DFT results

Ba2TiTaO6 (space group P4/mmm, no. 123), biaxial ε_∥ = -1%, (001) plane / DFT (PBEsol) / density of electronic states g(E) within roughly 0.2 eV on either side of the Fermi level 0.210 states/eV per atom / strain energy E_s 3.634 meV atom⁻¹ / ⟨σ_∥⟩ (tension positive) -4.163 GPa
K2AgCrF6 (space group Fm-3m, no. 225) / DFT (r2SCAN) / maximum atom-resolved spin moment 2.880 μB